Simulation summary

Crystal	Space group	Method	Resistivity ρ at 300 K [μΩ cm]
palladium gallium oxide (PdGaO2)	P63/mmc	DFT (PBEsol)	4.6
hafnium diantimonide	P4/nmm	r2SCAN meta-GGA	34.9